H4FeO2Br2 [C2/m], neutral O vacancy, 36-atom cell by PBEsol+DMFT -> largest lasting moment of a d shell in the paramagnet 3.869 μB, largest instantaneous moment of a d shell 3.887 μB
kesterite Cu2ZnSnS4, Mo incorporated on the Sn sublattice, 1/5 substitution by PBEsol+DMFT -> largest lasting moment of a d shell in the paramagnet 1.753 μB, largest instantaneous moment of a d shell 2.275 μB
SrPdSb, (11-20) film, about 9 Å thick (on the ordered crystal's own axes), with P for the outermost Sb by PBEsol+DMFT -> largest lasting moment of a d shell in the paramagnet 0.037 μB, largest instantaneous moment of a d shell 0.639 μB, mass enhancement of the quasiparticles 1.014
Co4 Sc1 Zn1 [F-43m, #216], neutral antisite Co on the Zn sublattice, calculated in a cell of 24 atoms by PBEsol+DMFT -> largest lasting moment of a d shell in the paramagnet 1.594 μB, largest instantaneous moment of a d shell 1.850 μB
Ta3W2Mo [Cmmm], (010) surface, 13.6 Å film by PBEsol+DMFT -> largest lasting moment of a d shell in the paramagnet 0.110 μB, largest instantaneous moment of a d shell 1.791 μB, mass enhancement of the quasiparticles 1.026
N4 Nb2 Ta1 V1 [P3m1, #156] by PBEsol+DMFT -> largest lasting moment of a d shell in the paramagnet 0.045 μB, largest instantaneous moment of a d shell 1.682 μB, mass enhancement of the quasiparticles 1.120
Al1 Co3 Mn2 [Cmmm, #65] by PBEsol+DMFT -> largest lasting moment of a d shell in the paramagnet 3.230 μB, largest instantaneous moment of a d shell 3.458 μB
RuTlOCl4 [C2/m] by PBEsol+DMFT -> largest lasting moment of a d shell in the paramagnet 0.146 μB, largest instantaneous moment of a d shell 1.595 μB, mass enhancement of the quasiparticles 1.108
Mg4IrNiIn2 [P-6m2] by PBEsol+DMFT -> largest lasting moment of a d shell in the paramagnet 0.043 μB, largest instantaneous moment of a d shell 0.905 μB
PrCoGe3 [I4mm] by PBEsol+DMFT -> largest lasting moment of a d shell in the paramagnet 0.079 μB, largest instantaneous moment of a d shell 1.347 μB, mass enhancement of the quasiparticles 1.116
Al4 Co8 Sc3 Zr1 [Pm-3m, #221] by PBEsol+DMFT -> largest lasting moment of a d shell in the paramagnet 0.240 μB, largest instantaneous moment of a d shell 1.398 μB, mass enhancement of the quasiparticles 1.545
MnCo2Ni4 [Cm] by PBEsol+DMFT -> largest lasting moment of a d shell in the paramagnet 2.836 μB, largest instantaneous moment of a d shell 3.192 μB
LuFe4B [P6/mmm] by PBEsol+DMFT -> largest lasting moment of a d shell in the paramagnet 1.476 μB, largest instantaneous moment of a d shell 2.204 μB
wurtzite-derived BeSiN2, Ni incorporated on the Si sublattice, 1/8 substitution by PBEsol+DMFT -> largest lasting moment of a d shell in the paramagnet 1.319 μB, largest instantaneous moment of a d shell 1.663 μB
Al4 Mn3 [I4/mmm, #139] by PBEsol+DMFT -> largest lasting moment of a d shell in the paramagnet 0.914 μB, largest instantaneous moment of a d shell 2.074 μB
gupeiite (Fe3Si), Ta incorporated on the Fe sublattice (next to 4 Fe and 4 Si), 1/24 substitution by PBEsol+DMFT -> largest lasting moment of a d shell in the paramagnet 2.363 μB, largest instantaneous moment of a d shell 2.620 μB